{"formula": "ordered W₀.₅Mo₀.₅O₃", "sg": "R3m, #160", "case": "uniaxially strained by +2% along [0001], zero transverse strain", "xc": "PET-MAD-S 1.6 (machine-learned potential)", "remark": "without LO-TO splitting", "top optical phonon [cm⁻¹]": 1019}
{"formula": "ordered Sr₂.₅Ca₀.₅Ga₂As₄", "sg": "C2, #5", "xc": "DFT (PBEsol)", "remark": "doubtful", "static permittivity": 20.0}